Calculated properties

At the PBEsol level, AlInPAs (Pmm2, no. 25) (-1.5% biaxial strain in the (001) plane) shows a longest Al bond length in the first coordination shell of 2.447 Å and a lattice strain perpendicular to the (001) planes of 1.618 %. At the rev-vdW-DF2 level, AlBN₂ (Cm, no. 8) (-0.5% biaxial strain in the (001) plane) shows a longest Al bond length in the first coordination shell of 1.907 Å and a lattice strain perpendicular to the (001) planes of 0.147 %.